Calculated properties

crystal & space group & system & method & N(E) within ~0.2 eV of E$_{F}$ [states/eV per atom] & strain-induced change in total energy [meV per atom] & applied uniaxial stress (σ > 0 for tension) [GPa] \\
\hline
NaGa$_{4}$ & I4/mmm, #139 & uniaxial ε_[001] = +1%, ε$_{⊥}$ = 0 & PBEsol & 0.208 & 0.797 & 1.193 \\